Calculated properties

Task: estimate the DFT (r2SCAN) result for hexagonal PdCo₃(0001) surface (space group P6₃/mmc).
Answer: vacuum work function 4.8 eV

Task: estimate the DFT (r2SCAN) result for monoclinic Ga₂CuBa₃(1 3 0) surface (space group C2/c).
Answer: vacuum work function 2.1 eV

Task: estimate the DFT (r2SCAN) result for β-wolfram(2 1 1) surface.
Answer: vacuum work function 4.5 eV
When W (Im-3m) is measured, the work function is 4.5 eV ((211) face, photoelectric).

Task: estimate the DFT (r2SCAN) result for the (101) surface of ScMo2O6 (space group P42/mnm).
Answer: vacuum work function 4.8 eV

Task: estimate the DFT (r2SCAN) result for hexagonal Al₂Fe₃Th(101̄1) surface (space group P6/mmm).
Answer: vacuum work function 4.0 eV

Task: estimate the r2SCAN+rVV10 result for cubic AuLa₃O(2 1 1) surface (space group Pm3̄m).
Answer: vacuum work function 2.7 eV

Task: estimate the DFT (r2SCAN) result for the (01-13) surface of CaTi2N3 (space group P-3m1).
Answer: vacuum work function 2.4 eV

Q: What does DFT (r2SCAN) give for the (100) surface of NbPt (space group Pmma)?
A: The vacuum work function is 4.7 eV.

Q: What does r2SCAN+rVV10 give for hexagonal GaY₄N₃(101̄2) surface (space group P6₃/mmc)?
A: The vacuum work function is 2.9 eV.

Task: estimate the DFT (r2SCAN) result for monoclinic Al₁₉Co₆(3 1 0) surface (space group C2/m) (no spin).
Answer: vacuum work function 4.4 eV

Q: What does DFT (r2SCAN) give for rhombohedral Cu₄BaGe₂(101̄7) surface (space group R3̄m)?
A: The vacuum work function is 3.8 eV.

Task: estimate the DFT (r2SCAN) result for anti-CdI2-type ditantalum carbide(011̄3) surface.
Answer: vacuum work function 4.1 eV

Q: What does DFT-PBEsol give for the (1 0 1) surface of tongbaite (trichromium dicarbide) (no spin)?
A: The vacuum work function is 4.5 eV.

Task: estimate the DFT (r2SCAN) result for tetragonal GaTl₂Ho₅(3 2 1) surface (space group I4/mcm).
Answer: vacuum work function 3.5 eV

Q: What does DFT (r2SCAN) give for orthorhombic TcTi₂Si₆(0 0 1) surface (space group C222)?
A: The vacuum work function is 3.6 eV.

Q: What does DFT (r2SCAN) give for cubic Tc₂TiPa(3 3 1) surface (space group Fm3̄m)?
A: The vacuum work function is 3.6 eV.

Q: What does DFT (r2SCAN) give for the (311) surface of Ti3VMo (space group C2/m)?
A: The vacuum work function is 4.4 eV.

Q: What does DFT (r2SCAN) give for tetragonal Ni₄HfAs₂(2 1 0) surface (space group P4₂/mnm) (no spin)?
A: The vacuum work function is 4.3 eV.

Q: What does RPBE give for tetragonal iron hemiboride(3 3 2) surface?
A: The vacuum work function is 4.6 eV.
Experiment gives Fe2B (I4/mcm) a work function of 3.3 eV.

Q: What does DFT-PBEsol give for rhombohedral Ir₂La₃(112̄0) surface (space group R3̄)?
A: The vacuum work function is 2.6 eV.

Q: What does DFT (r2SCAN) give for hexagonal Zr₃Hf(202̄1) surface (space group P6₃/mmc)?
A: The vacuum work function is 3.8 eV.

Q: What does DFT (r2SCAN) give for tetragonal AuPd₂La(2 2 1) surface (space group P4/mmm)?
A: The vacuum work function is 3.6 eV.

Task: estimate the DFT (r2SCAN) result for orthorhombic MoNbB(0 4 1) surface (space group Cmcm).
Answer: vacuum work function 4.8 eV

Task: estimate the DFT (r2SCAN) result for the (100) surface of Li4LaPd2 (space group P42/mnm).
Answer: vacuum work function 2.7 eV

Q: What does DFT (r2SCAN) give for orthorhombic VCaO₃(1 2 0) surface?
A: The vacuum work function is 4.1 eV.

Task: estimate the DFT-PBEsol result for orthorhombic Pt₃Si(0 2 1) surface (space group Pnma).
Answer: vacuum work function 5.3 eV

Task: estimate the DFT (r2SCAN) result for tetragonal Pt₃Rh(2 1 3) surface (space group I4/mmm).
Answer: vacuum work function 5.2 eV

Task: estimate the DFT (r2SCAN) result for tetragonal Zr₈Mg(3 0 1) surface (space group I4/mmm).
Answer: vacuum work function 4.1 eV

Task: estimate the DFT (r2SCAN) result for C14 Os₂Ho(101̄1) surface.
Answer: vacuum work function 3.4 eV

Q: What does DFT (r2SCAN) give for the (01-12) surface of Nb7Co6 (space group R-3m)?
A: The vacuum work function is 4.4 eV.

Q: What does DFT (r2SCAN) give for the (211) surface of Ir2MnGa (space group Fm-3m)?
A: The vacuum work function is 4.6 eV.

Task: estimate the DFT (r2SCAN) result for cubic Cu₂Li(3 1 1) surface (space group Fd3̄m).
Answer: vacuum work function 3.9 eV